DFT results

crystal  system  method  remark  energy change on reactant adsorption (adsorbed minus separated) [eV]
SiO2(101) (α-cristobalite, 4.9 single silanols/nm²)  reaction O-H* + Mg(EtCp)2 → O-Mg(EtCp)* + EtCpH (first ligand exchange), cell area 1.63 nm²  rev-vdW-DF2//r2SCAN+rVV10  not checked against measurements; a ligand has slipped in that state  -0.91